DFT results

## NaClO4·2H2O [P-1]
r2SCAN+rVV10 results
dν/dP of the highest-wavenumber mode: 8.7 cm-1/GPa
−∂ln ν/∂ln V for the topmost phonon mode: 0.04
bulk modulus: 18 GPa

## GaCrV2O6 [R3]
r2SCAN+U results
phonon free energy at 50 K: 72 meV atom⁻¹
phonon free energy at 100 K: 71 meV atom⁻¹
phonon free energy at 200 K: 65 meV atom⁻¹
phonon free energy at 298 K: 52 meV atom⁻¹
phonon free energy at 600 K: -22 meV atom⁻¹
phonon free energy at 1000 K: -175 meV atom⁻¹

## CaLaAsSe [R3m]
r2SCAN+rVV10 and r2SCAN results
11 component of the elastic stiffness tensor in Voigt notation: 110 GPa
12 component of the elastic stiffness tensor in Voigt notation: 31.9 GPa
13 component of the elastic stiffness tensor in Voigt notation: 37.9 GPa
33 component of the elastic stiffness tensor in Voigt notation: 91.2 GPa
44 component of the elastic stiffness tensor in Voigt notation: 43.3 GPa
14 component of the elastic stiffness tensor in Voigt notation: 10.5 GPa

## EuAl3(BO3)4 [C2]
r2SCAN and HSE06 results
11 component of the elastic stiffness tensor in Voigt notation: 293 GPa
12 component of the elastic stiffness tensor in Voigt notation: 187 GPa
13 component of the elastic stiffness tensor in Voigt notation: 136 GPa
22 component of the elastic stiffness tensor in Voigt notation: 388 GPa
23 component of the elastic stiffness tensor in Voigt notation: 128 GPa
33 component of the elastic stiffness tensor in Voigt notation: 288 GPa

## CuNbO3 [P2_1/c]
r²SCAN results
one-dimensional rms displacement of Cu atoms at 298 K: 0.117 Å
one-dimensional rms displacement of Nb atoms at 298 K: 0.069 Å
one-dimensional rms displacement of O atoms at 298 K: 0.087 Å

## defect chalcopyrite CdGa2S4 [I-4], holes
r2SCAN with spin–orbit coupling results
thermopower S with 1e+18 carriers/cm³ at 300 K: 677 μV/K
thermopower S with 1e+19 carriers/cm³ at 300 K: 479 μV/K
thermopower S with 1e+20 carriers/cm³ at 300 K: 286 μV/K
thermopower S with 1e+21 carriers/cm³ at 300 K: 118 μV/K

## Sr2Zr3O8 [C2/m], at 300 K
r²SCAN results
cubic anharmonic force as a percentage of the harmonic force at classical thermal displacements: 15
four-phonon scattering as a percentage of all scattering of heat-carrying phonons: 4
Wigner coherence term as a percentage of total κL: 5

## Rh2Se3 [Pbcn]
HSE06 with spin–orbit coupling results
intrinsic carrier concentration at 300 K: 4.4e+17 cm⁻³
intrinsic carrier concentration at 600 K: 8.1e+18 cm⁻³
intrinsic carrier concentration at 900 K: 3.2e+19 cm⁻³